transition-state theory on rev-vdW-DF2//r²SCAN+rVV10 predicts that the reaction [C2HN3]H* + RuO4 → [C2HN3]ORuO2(OH)* at a full inhibitor layer of 1,2,4-triazole (bound by triazole → C2H2N3* + ½ H2; 5.6 per nm²) on bare TiN(100) surface (1.78 nm² periodic slab, gas held at 10 Pa) (remark: not checked against measurements; with estimated vibrations) has a log10 of the net rate per site in s⁻¹, ignoring competing reactions (250 °C) of -12.0 and a log10 of the net rate per site in s⁻¹, ignoring competing reactions (350 °C) of -10.2.